Simulation summary

PBE0-D3(BJ)/SMD//B3LYP-D4 gives HF2⁻-induced rupture of the Si–Cl bond of SiCl2(OH)-Cl in aqueous media (3 additional explicit water molecules, 1 M etchant, associative mechanism) (remark: this method missed its lab check) a relative Gibbs energy of the pre-reactive complex (25 °C, separated reactants as zero) of 13.8 kJ/mol, a relative Gibbs energy of TS1 (Si-F bond forming and H transfer, 25 °C, separated reactants taken as zero) of 36.8 kJ/mol, a free energy of the adduct intermediate relative to the isolated reactants at 25 °C of -18.5 kJ/mol, a G(TS2) − G(separated reactants) for the Si–Cl bond-breaking step at 25 °C of -10.0 kJ/mol and a Gibbs free energy of the product complex relative to the separated reactants at 25 °C of -69.8 kJ/mol. ωB97M-V/C-PCM//B3LYP-D4 gives the aqueous-phase hydrolysis of the Al-O linkage by H3O⁺ in the Al(OH)F(H2O)-OAl(OH)2(H2O) cluster representing Al2O3 (hydrolytic pathway, 1 M etchant, 3 added explicit waters) (remark: this method missed its lab check; includes the metal's uptake of water; the metal may hold too few waters; forms with a further bridge, which can be much lower, were left out) a relative Gibbs energy of the pre-reactive complex (25 °C, separated reactants as zero) of -78.6 kJ/mol, a G(TS) − ΣG(isolated reactants) for Al–O bond cleavage at 25 °C of 1.2 kJ/mol and a Gibbs free energy of the product complex relative to the separated reactants at 25 °C of -16.2 kJ/mol. LC-ωPBE-D3(BJ)/SMD//B3LYP-D4 gives the aqueous-phase hydrolysis of the Si-N linkage by H3O⁺ in the Si(CH3)(OH)2-NHSiH3 cluster representing SiCN (3 additional explicit water molecules, 1 M etchant, associative mechanism) (remark: this method missed its lab check) a relative Gibbs energy of the pre-reactive complex (25 °C, separated reactants as zero) of 22.0 kJ/mol, a ΔG of TS1 for Si-O bond formation at 25 °C with respect to the separate reactants of 44.2 kJ/mol, a free energy of the adduct intermediate relative to the isolated reactants at 25 °C of 28.5 kJ/mol, a ΔG(separated reactants → TS2) for Si–N bond cleavage with transfer of hydrogen at 25 °C of 41.4 kJ/mol and a Gibbs free energy of the product complex relative to the separated reactants at 25 °C of -27.4 kJ/mol. ωB97M-V/SMD//B3LYP-D4 gives Ge-Ge scission by HF2⁻(aq) (Ge model cluster: GeHF2-GeH3) (3 additional explicit water molecules, 1 M etchant, associative mechanism) (remark: this method missed its lab check) a relative Gibbs energy of the pre-reactive complex (25 °C, separated reactants as zero) of 19.8 kJ/mol, a G(first intermediate, adduct) − G(separated reactants) at 25 °C of 11.3 kJ/mol, a Gibbs free energy change from the separated reactants to the second intermediate, an adduct, at 25 °C of 60.6 kJ/mol, a Gibbs energy of the third transition state relative to the separated reactants (Ge-Ge breaks, 25 °C) of 133.7 kJ/mol, a relative Gibbs energy of IM3 at 25 °C (bond broken, new group bound to the center, separated reactants = 0) of 107.6 kJ/mol and a Gibbs free energy of the fourth transition state (2 H transfers) relative to the separated reactants at 25 °C of 114.9 kJ/mol. ωB97M-V/SMD//B3LYP-D4 predicts that the aqueous cleavage of the Sn-O bond of Sn(OH)3-OZn(OH)(H2O)2 (a cluster model of an oxide of In, Ga, Zn or Sn, such as IGZO or ITO) by H3PO4 (with 3 extra explicit water molecules and 1 M etchant, route where the new group first attaches to the metal) (remark: this method missed its lab check; includes the metal's uptake of water; the metal may hold too few waters; forms with a further bridge, which can be much lower, were left out) has a relative Gibbs energy of the pre-reactive complex (25 °C, separated reactants as zero) of -104.3 kJ/mol, a Gibbs free energy of the first intermediate (bond intact, new non-water ligand on the metal) relative to the separated reactants at 25 °C of -138.2 kJ/mol, a ΔG(separated reactants → Int2) at 25 °C, with the bond still intact and a new ligand other than water on the metal of -105.1 kJ/mol, a G(TS3, Sn-O breaking) − ΣG(isolated reactants) at 25 °C of -91.4 kJ/mol and a Gibbs free energy of the product complex relative to the separated reactants at 25 °C of -98.0 kJ/mol. ωB97M-V/SMD//B3LYP-D4 gives the reaction of SiH3-NHSiH3 (H-rich nitride or polysilazane model cluster) with liquid water to break the Si–N bond (pure water, 3 explicit water molecules added, via the associative pathway) (remark: this method missed its lab check) a relative Gibbs energy of the pre-reactive complex (25 °C, separated reactants as zero) of 22.0 kJ/mol, a ΔG‡(TS1) relative to separated reactants (Si–O formation + 4 H transfers, 25 °C) of 99.1 kJ/mol, a G(first intermediate, adduct) − G(separated reactants) at 25 °C of 8.5 kJ/mol, a Gibbs free energy of TS2 (Si–O bond formation) relative to the separated reactants at 25 °C of 89.7 kJ/mol, a Gibbs free energy change from the separated reactants to the second intermediate, an adduct, at 25 °C of 73.9 kJ/mol and a Gibbs free energy of the product complex relative to the separated reactants at 25 °C of -4.2 kJ/mol. LC-ωPBE-D3(BJ)/SMD//B3LYP-D4 predicts that the aqueous cleavage of the Si-N bond of Si(OH)3-NH2 (a cluster model of silicon nitride) by water (helped by HF) (3 further explicit waters, etchant at 1 mol/L, associative path) (remark: this method missed its lab check) has a relative Gibbs energy of the pre-reactive complex (25 °C, separated reactants as zero) of 1.1 kJ/mol, a ΔG of TS1 for Si-O bond formation at 25 °C with respect to the separate reactants of 16.5 kJ/mol, a free energy of the adduct intermediate relative to the isolated reactants at 25 °C of -3.3 kJ/mol, a ΔG(separated reactants → TS2) for Si–N bond cleavage with transfer of hydrogen at 25 °C of 13.6 kJ/mol and a Gibbs free energy of the product complex relative to the separated reactants at 25 °C of -59.5 kJ/mol. ωB97M-V/C-PCM//B3LYP-D4 predicts that H3PO4-induced Si–O bond scission in Si(CH3)3–OH (low-k OSG cluster model) in water (reactants plus 3 explicit H2O, etchant conc. 1 M, direct non-adduct route) (remark: this method missed its lab check) has a relative Gibbs energy of the pre-reactive complex (25 °C, separated reactants as zero) of 21.7 kJ/mol and a Gibbs free energy of the product complex relative to the separated reactants at 25 °C of 1.3 kJ/mol. r2SCAN-D4/SMD//B3LYP-D4 predicts that Hf–O scission by 2 HF(aq) in the Hf(OH)3-OHf(OH)3 cluster representing HfO2 (3 additional explicit water molecules, 1 M preassociated etchant, incoming ligand binds to the metal first) (remark: this method missed its lab check; includes the metal's uptake of water; the metal may hold too few waters; forms with a further bridge, which can be much lower, were left out) has a relative Gibbs energy of the pre-reactive complex (25 °C, separated reactants as zero) of -93.0 kJ/mol, a relative Gibbs energy of TS1 (Hf-F bond forming and H transfer, 25 °C, separated reactants taken as zero) of -90.1 kJ/mol, a Gibbs free energy of the first intermediate (bond intact, new non-water ligand on the metal) relative to the separated reactants at 25 °C of -159.1 kJ/mol, a Gibbs free energy of TS2 (Hf–F bond formation and 2 H transfers) relative to the separated reactants at 25 °C of -112.5 kJ/mol, a ΔG(separated reactants → Int2) at 25 °C, with the bond still intact and a new ligand other than water on the metal of -199.5 kJ/mol and a free energy of the third transition state (2 hydrogen transfers) relative to the isolated reactants at 25 °C of -152.2 kJ/mol. r2SCAN-D4/SMD//B3LYP-D4 gives the aqueous cleavage of the Hf-O bond of Hf(OH)3-OZr(OH)3 (a cluster model of doped or mixed HfO2) by acid hydrolysis with H3O⁺ (hydrolytic pathway, 1 M etchant, 3 added explicit waters) (remark: this method missed its lab check; includes the metal's uptake of water; the metal may hold too few waters; forms with a further bridge, which can be much lower, were left out) a relative Gibbs energy of the pre-reactive complex (25 °C, separated reactants as zero) of -88.9 kJ/mol, a G(TS) − ΣG(isolated reactants) for Hf–O bond cleavage at 25 °C of -36.4 kJ/mol and a Gibbs free energy of the product complex relative to the separated reactants at 25 °C of -73.9 kJ/mol. PBE0-D3(BJ)/SMD//B3LYP-D4 gives the aqueous cleavage of the Si-N bond of SiH-NH at a corner of the cage Si4(NH)6, whose other corners bear H (a cluster model of silicon nitride) by HF with H3O⁺ (3 further explicit waters, etchant at 1 mol/L, its parts already together, associative path) (remark: this method missed its lab check) a relative Gibbs energy of the pre-reactive complex (25 °C, separated reactants as zero) of -27.0 kJ/mol, a free energy of the adduct intermediate relative to the isolated reactants at 25 °C of -88.1 kJ/mol and a Gibbs free energy of the product complex relative to the separated reactants at 25 °C of -155.3 kJ/mol. ωB97M-V/C-PCM//B3LYP-D4 predicts that the breaking of the Ge-Sn bond in a cluster model of GeSn, GeH3-SnH3, on reaction with OH⁻ in the aqueous phase (reactants plus 3 explicit H2O, etchant conc. 1 M, direct non-adduct route) (remark: this method missed its lab check) has a relative Gibbs energy of the pre-reactive complex (25 °C, separated reactants as zero) of 40.4 kJ/mol, a ΔG(TS1) vs. separated reactants (Ge-O forms, Ge-Sn breaks, 25 °C) of 58.5 kJ/mol, a ΔG(INT) relative to isolated reactants (bond cleaved, new group on central atom, T = 25 °C) of 43.6 kJ/mol, a ΔG of TS2 vs. separated reactants (H transfer, 25 °C) of 91.9 kJ/mol and a Gibbs free energy of the product complex relative to the separated reactants at 25 °C of 46.9 kJ/mol. PBE0-D3(BJ)/SMD//B3LYP-D4 gives aqueous-phase scission of the germanium–silicon bond in Ge(SiH3)(OH)2-SiH3 (a molecular model for SiGe) by HCl (1 M pre-complexed etchant, +3 explicit H2O, direct reaction, no adduct formed) (remark: this method missed its lab check) a relative Gibbs energy of the pre-reactive complex (25 °C, separated reactants as zero) of 5.5 kJ/mol, a ΔG(TS1) vs. separated reactants (Ge-Cl forms, Ge-Si breaks, 25 °C) of 138.5 kJ/mol, a ΔG(INT) relative to isolated reactants (bond cleaved, new group on central atom, T = 25 °C) of 134.6 kJ/mol and a Gibbs free energy of the product complex relative to the separated reactants at 25 °C of -13.6 kJ/mol. r2SCAN-D4/SMD//B3LYP-D4 gives the aqueous cleavage of the Si-O bond of Si(OH)3-OSn(OH)3 (a cluster model of a silicate of Sn) by HF2⁻ (3 further explicit waters, etchant at 1 mol/L, associative path) (remark: this method missed its lab check; includes the metal's uptake of water; the metal may hold too few waters; forms with a further bridge, which can be much lower, were left out) a relative Gibbs energy of the pre-reactive complex (25 °C, separated reactants as zero) of -64.2 kJ/mol, a ΔG of TS1 for Si-F bond formation at 25 °C with respect to the separate reactants of -16.6 kJ/mol, a G(first intermediate, adduct) − G(separated reactants) at 25 °C of -31.5 kJ/mol, a Gibbs free energy change from the separated reactants to the second intermediate, an adduct, at 25 °C of -36.0 kJ/mol, a free energy of the third transition state (3 hydrogen transfers) relative to the isolated reactants at 25 °C of -24.1 kJ/mol and a free energy of adduct intermediate IM3 with respect to the isolated reactants at 25 °C of -50.3 kJ/mol. ωB97M-V/C-PCM//B3LYP-D4 gives water-induced rupture of the Si–Si bond in the model SiGe cluster SiH2(OH)-Si(SiH3)2GeH3 in aqueous medium (direct reaction in pure water with 3 more waters included explicitly, no intermediate adduct) (remark: this method missed its lab check) a relative Gibbs energy of the pre-reactive complex (25 °C, separated reactants as zero) of 22.6 kJ/mol, a first-step activation free energy measured from the separated reactants (Si–O formation with Si–Si scission and H transfer, 25 °C) of 83.0 kJ/mol, a ΔG(INT) relative to isolated reactants (bond cleaved, new group on central atom, T = 25 °C) of 66.0 kJ/mol, a ΔG of TS2 vs. separated reactants (H transfer, 25 °C) of 61.5 kJ/mol and a Gibbs free energy of the product complex relative to the separated reactants at 25 °C of -70.1 kJ/mol. ωB97M-V/SMD//B3LYP-D4 gives aqueous Hf–N bond cleavage by HF and H3O⁺ in the Hf(OH)3-NH2 cluster model of an oxidized hafnium nitride surface (3 additional explicit water molecules, 1 M preassociated etchant, incoming ligand binds to the metal first) (remark: this method missed its lab check; includes the metal's uptake of water; the metal may hold too few waters) a relative Gibbs energy of the pre-reactive complex (25 °C, separated reactants as zero) of -181.6 kJ/mol, a ΔG of TS1 for Hf-F bond formation at 25 °C with respect to the separate reactants of -142.6 kJ/mol, a G(intermediate) − G(separated reactants) at 25 °C (bond intact, new non-aqua ligand on the metal) of -214.9 kJ/mol, a G(TS2) − G(separated reactants) for the Hf–N bond-breaking step at 25 °C of -157.8 kJ/mol and a Gibbs free energy of the product complex relative to the separated reactants at 25 °C of -226.2 kJ/mol. ωB97M-V/C-PCM//B3LYP-D4 predicts that the SiHF-Si + F⁻ reaction in water (Si–Si cleavage, (100)-like edge of the H-capped Si10 cage) (3 additional explicit water molecules, 1 M etchant, associative mechanism) (remark: this method missed its lab check) has a relative Gibbs energy of the pre-reactive complex (25 °C, separated reactants as zero) of 42.8 kJ/mol, a G(first intermediate, adduct) − G(separated reactants) at 25 °C of -2.4 kJ/mol, a free energy of intermediate 2, with the bond cleaved and a new group on the centre, relative to the isolated reactants at 25 °C of 33.2 kJ/mol, a Gibbs free energy of TS3 (Si-O bond formation) relative to the separated reactants at 25 °C of 35.1 kJ/mol, a relative Gibbs energy of IM3 at 25 °C (bond broken, new group bound to the center, separated reactants = 0) of 30.6 kJ/mol and a ΔG‡ of TS4 (H transfer) measured from the separated reactants at 25 °C of 38.0 kJ/mol. PBE0-D3(BJ)/SMD//B3LYP-D4 gives wet-chemical oxidation of the Si-H bond in SiH2F-H with aqueous PAA (peracetic acid) (extra explicit H2O: 3, etchant: 1 mol/L, reaction type: multistep oxidation) (remark: this method missed its lab check) a relative Gibbs energy of the pre-reactive complex (25 °C, separated reactants as zero) of 21.3 kJ/mol, a relative Gibbs energy of TS1 (Si-O bond forming and H transfer, 25 °C, separated reactants taken as zero) of 34.5 kJ/mol, a free energy of the adduct intermediate relative to the isolated reactants at 25 °C of 31.9 kJ/mol, a ΔG(TS2) vs. separated reactants (O–H formation, Si–H and O–O scission, H transfer, 25 °C) of 71.5 kJ/mol and a Gibbs free energy of the product complex relative to the separated reactants at 25 °C of -424.9 kJ/mol. ωB97M-V/SMD//B3LYP-D4 predicts that the aqueous cleavage of the Si-H bond of Si(AsH2)(SiH3)(OH)-H (a cluster model of silicon with arsenic) by HF2⁻ (3 additional explicit water molecules, 1 M etchant, associative mechanism) (remark: this method missed its lab check) has a relative Gibbs energy of the pre-reactive complex (25 °C, separated reactants as zero) of 17.5 kJ/mol, a ΔG of TS1 for Si-F bond formation at 25 °C with respect to the separate reactants of 48.0 kJ/mol, a free energy of the adduct intermediate relative to the isolated reactants at 25 °C of 31.4 kJ/mol, a free energy of the second transition state (Si–H bond breaking and hydrogen transfer) with respect to the isolated reactants at 25 °C of 57.1 kJ/mol and a Gibbs free energy of the product complex relative to the separated reactants at 25 °C of -67.2 kJ/mol. ωB97M-V/SMD//B3LYP-D4 predicts that the aqueous reaction of the HF2⁻ ion with ZrF3-NHZr(OH)3 (a model cluster for the oxidised surface of zirconium nitride) that breaks the Zr–N bond (with 3 extra explicit water molecules and 1 M etchant, route where the new group first attaches to the metal) (remark: this method missed its lab check; includes the metal's uptake of water; the metal may hold too few waters; forms with a further bridge, which can be much lower, were left out) has a relative Gibbs energy of the pre-reactive complex (25 °C, separated reactants as zero) of -139.3 kJ/mol, a ΔG of TS1 for Zr-F bond formation at 25 °C with respect to the separate reactants of -125.6 kJ/mol, a Gibbs free energy of the first intermediate (bond intact, new non-water ligand on the metal) relative to the separated reactants at 25 °C of -205.9 kJ/mol, a Gibbs free energy of TS2 (Zr–F bond formation) relative to the separated reactants at 25 °C of -161.1 kJ/mol, a ΔG(separated reactants → Int2) at 25 °C, with the bond still intact and a new ligand other than water on the metal of -246.9 kJ/mol and a G(TS3, Zr-N breaking) − ΣG(isolated reactants) at 25 °C of -162.5 kJ/mol. PBE0-D3(BJ)/SMD//B3LYP-D4 gives the aqueous cleavage of the Si-O bond of Si(OPO(OH)2)(OSiH3)2-OSiH3 (a cluster model of SiO2) by HF with H3O⁺ (1 M pre-complexed etchant, +3 explicit H2O, associative route) (remark: this method missed its lab check) a relative Gibbs energy of the pre-reactive complex (25 °C, separated reactants as zero) of -0.5 kJ/mol, a relative Gibbs energy of TS1 (Si-F bond forming and H transfer, 25 °C, separated reactants taken as zero) of 46.8 kJ/mol, a G(first intermediate, adduct) − G(separated reactants) at 25 °C of 19.9 kJ/mol, a ΔG of TS2 vs. separated reactants (H transfer, 25 °C) of 29.4 kJ/mol, a Gibbs free energy change from the separated reactants to the second intermediate, an adduct, at 25 °C of 20.4 kJ/mol and a G(TS3, Si-O breaking) − ΣG(isolated reactants) at 25 °C of 24.9 kJ/mol. PBE0-D3(BJ)/SMD//B3LYP-D4 gives F⁻-induced Si–N bond scission in the SiCN model cluster Si(CH3)(OH)2-NHSiH3 in water (3 additional explicit water molecules, 1 M etchant, associative mechanism) (remark: this method missed its lab check) a relative Gibbs energy of the pre-reactive complex (25 °C, separated reactants as zero) of 17.6 kJ/mol, a ΔG of TS1 for Si-F bond formation at 25 °C with respect to the separate reactants of 60.0 kJ/mol, a G(first intermediate, adduct) − G(separated reactants) at 25 °C of 52.8 kJ/mol, a ΔG of TS2 vs. separated reactants (H transfer, 25 °C) of 74.8 kJ/mol, a Gibbs free energy change from the separated reactants to the second intermediate, an adduct, at 25 °C of 69.2 kJ/mol and a Gibbs free energy of the product complex relative to the separated reactants at 25 °C of -2.6 kJ/mol. ωB97M-V/SMD//B3LYP-D4 gives the aqueous cleavage of the Ge-O bond of Ge(GeH3)3-OH (a cluster model of germanium) by HF2⁻ (3 additional explicit water molecules, 1 M etchant, associative mechanism) (remark: this method missed its lab check) a relative Gibbs energy of the pre-reactive complex (25 °C, separated reactants as zero) of 18.5 kJ/mol, a ΔG‡(TS1) relative to separated reactants (Ge–F formation + 2 H transfers, 25 °C) of 53.2 kJ/mol, a G(first intermediate, adduct) − G(separated reactants) at 25 °C of 22.7 kJ/mol, a ΔG of TS2 vs. separated reactants (H transfer, 25 °C) of 41.0 kJ/mol, a Gibbs free energy change from the separated reactants to the second intermediate, an adduct, at 25 °C of 38.7 kJ/mol and a relative Gibbs energy of transition state 3 (Ge-O cleavage and 2 H transfers, separated reactants = 0, 25 °C) of 55.2 kJ/mol. r2SCAN-D4/SMD//B3LYP-D4 gives the aqueous-phase hydrolysis of the Si-O linkage by H3O⁺ in the Si(OSiH3)3-OSiH3 cluster representing SiO2 (3 additional explicit water molecules, 1 M etchant, associative mechanism) (remark: this method missed its lab check; probably too high, as the hydronium must stay beside the bond) a relative Gibbs energy of the pre-reactive complex (25 °C, separated reactants as zero) of 40.8 kJ/mol, a G(first intermediate, adduct) − G(separated reactants) at 25 °C of 95.5 kJ/mol, a ΔG of TS2 vs. separated reactants (H transfer, 25 °C) of 94.7 kJ/mol, a Gibbs free energy change from the separated reactants to the second intermediate, an adduct, at 25 °C of 89.2 kJ/mol, a G(TS3, Si-O breaking) − ΣG(isolated reactants) at 25 °C of 91.1 kJ/mol and a Gibbs free energy of the product complex relative to the separated reactants at 25 °C of 52.6 kJ/mol. PBE0-D3(BJ)/SMD//B3LYP-D4 gives Si-N bond breaking by H2O (H3PO4-assisted, aqueous, Si3N4 cluster model Si(NH2)3-NHSi(NH2)3) (3 additional explicit water molecules, 1 M etchant, associative mechanism) (remark: this method missed its lab check) a relative Gibbs energy of the pre-reactive complex (25 °C, separated reactants as zero) of -48.2 kJ/mol, a ΔG of TS1 for Si-O bond formation at 25 °C with respect to the separate reactants of -15.2 kJ/mol, a G(first intermediate, adduct) − G(separated reactants) at 25 °C of -36.1 kJ/mol, a Gibbs free energy change from the separated reactants to the second intermediate, an adduct, at 25 °C of -45.4 kJ/mol, a Gibbs free energy change at 25 °C from the isolated reactants to the third transition state (transfer of hydrogen) of -40.4 kJ/mol and a free energy of adduct intermediate IM3 with respect to the isolated reactants at 25 °C of -67.6 kJ/mol. r2SCAN-D4/SMD//B3LYP-D4 gives the aqueous cleavage of the In-N bond of [In(OH)3-NH2]⁻ (a cluster model of InN in an alkali) by HF2⁻ (3 further explicit waters, etchant at 1 mol/L, a path on which the metal first binds the new group) (remark: this method missed its lab check; continuum solvation is poor at so high a charge; includes the metal's uptake of water; the metal may hold too few waters) a relative Gibbs energy of the pre-reactive complex (25 °C, separated reactants as zero) of -60.2 kJ/mol, a ΔG of TS1 for In-F bond formation at 25 °C with respect to the separate reactants of -40.3 kJ/mol, a Gibbs free energy of the first intermediate (bond intact, new non-water ligand on the metal) relative to the separated reactants at 25 °C of -74.6 kJ/mol, a Gibbs free energy of TS2 (In–F bond formation) relative to the separated reactants at 25 °C of -67.4 kJ/mol, a ΔG(separated reactants → Int2) at 25 °C, with the bond still intact and a new ligand other than water on the metal of -86.1 kJ/mol and a G(TS3, In-N breaking) − ΣG(isolated reactants) at 25 °C of -56.2 kJ/mol. ωB97M-V/C-PCM//B3LYP-D4 gives the aqueous Ge(GeH3)2F–H + F⁻ reaction (Ge–H scission, cluster model of germanium) (3 additional explicit water molecules, 1 M etchant, associative mechanism) (remark: this method missed its lab check) a relative Gibbs energy of the pre-reactive complex (25 °C, separated reactants as zero) of 29.3 kJ/mol, a free energy of the adduct intermediate relative to the isolated reactants at 25 °C of 13.1 kJ/mol and a free energy of the second transition state (Ge–H bond breaking and hydrogen transfer) with respect to the isolated reactants at 25 °C of 156.5 kJ/mol. LC-ωPBE-D3(BJ)/SMD//B3LYP-D4 gives the wet chemical oxidation of the Ge-Si bond in SiGe (cluster model Ge(SiH3)2F-SiH3) by HO2⁻ in water (extra explicit H2O: 3, etchant: 1 mol/L, reaction type: multistep oxidation) (remark: this method missed its lab check) a relative Gibbs energy of the pre-reactive complex (25 °C, separated reactants as zero) of 9.0 kJ/mol, a ΔG for forming the first intermediate from the separated reactants at 25 °C, prior to bond cleavage of 6.3 kJ/mol, a G(TS2) − G(separated reactants) for the Ge–Si bond-breaking step at 25 °C of 31.9 kJ/mol, a G_rel of Int2 (bond cleaved without replacement, T = 25 °C, isolated reactants as zero) of 11.4 kJ/mol, a Gibbs energy of the third transition state relative to the separated reactants (Ge-O forms and O-O breaks, 25 °C) of 57.4 kJ/mol and a Gibbs free energy of the product complex relative to the separated reactants at 25 °C of -449.8 kJ/mol. ωB97M-V/SMD//B3LYP-D4 predicts that NH3-induced Si–O bond scission in Si(OSiH3)2(CH3)–OSiH3 (low-k OSG cluster model) in water (3 additional explicit water molecules, 1 M etchant, associative mechanism) (remark: this method missed its lab check) has a relative Gibbs energy of the pre-reactive complex (25 °C, separated reactants as zero) of 35.2 kJ/mol, a ΔG of TS1 for Si-N bond formation at 25 °C with respect to the separate reactants of 67.7 kJ/mol, a free energy of the adduct intermediate relative to the isolated reactants at 25 °C of 66.3 kJ/mol, a G(TS2) − G(separated reactants) for the Si–O bond-breaking step at 25 °C of 135.2 kJ/mol and a Gibbs free energy of the product complex relative to the separated reactants at 25 °C of 71.4 kJ/mol. LC-ωPBE-D3(BJ)/SMD//B3LYP-D4 gives the aqueous cleavage of the Si-N bond of Si(NH2)3-NHSiH3 (a cluster model of silicon nitride) by NH2OH (by its O) (3 further explicit waters, etchant at 1 mol/L, associative path) (remark: this method missed its lab check) a relative Gibbs energy of the pre-reactive complex (25 °C, separated reactants as zero) of 11.9 kJ/mol, a relative Gibbs energy of TS1 (Si-O bond forming and H transfer, 25 °C, separated reactants taken as zero) of 66.6 kJ/mol, a G(first intermediate, adduct) − G(separated reactants) at 25 °C of -2.5 kJ/mol, a Gibbs free energy change from the separated reactants to the second intermediate, an adduct, at 25 °C of 47.5 kJ/mol, a ΔG‡ for Si-N cleavage with H transfer via TS3 measured from the separated reactants at 25 °C of 55.2 kJ/mol and a Gibbs free energy of the product complex relative to the separated reactants at 25 °C of -24.1 kJ/mol. ωB97M-V/C-PCM//B3LYP-D4 gives the aqueous cleavage of the Si-O bond of Si(CH2Cl)(OH)2-OSiH3 (a cluster model of a low-k film or a silane's monolayer) by OH⁻ (3 additional explicit water molecules, 1 M etchant, associative mechanism) (remark: this method missed its lab check) a relative Gibbs energy of the pre-reactive complex (25 °C, separated reactants as zero) of -16.7 kJ/mol, a relative Gibbs energy of TS1 (Si-O bond forming and H transfer, 25 °C, separated reactants taken as zero) of 34.3 kJ/mol, a free energy of the adduct intermediate relative to the isolated reactants at 25 °C of -0.6 kJ/mol, a G(TS2) − G(separated reactants) for the Si–O bond-breaking step at 25 °C of 24.9 kJ/mol and a Gibbs free energy of the product complex relative to the separated reactants at 25 °C of -22.8 kJ/mol. ωB97M-V/C-PCM//B3LYP-D4 gives the aqueous cleavage of the Si-Si bond of SiH2(OH)-SiH2OH (a cluster model of silicon) by water (3 further explicit waters, in pure water, associative path) (remark: this method missed its lab check) a relative Gibbs energy of the pre-reactive complex (25 °C, separated reactants as zero) of 7.2 kJ/mol, a G(first intermediate, adduct) − G(separated reactants) at 25 °C of 95.4 kJ/mol, a relative Gibbs energy of TS2 (Si-Si cleavage, 25 °C, separated reactants = 0) of 109.4 kJ/mol, a free energy of intermediate 2, with the bond cleaved and a new group on the centre, relative to the isolated reactants at 25 °C of 71.6 kJ/mol, a free energy of the third transition state (3 hydrogen transfers) relative to the isolated reactants at 25 °C of 75.5 kJ/mol and a Gibbs free energy of the product complex relative to the separated reactants at 25 °C of -109.6 kJ/mol.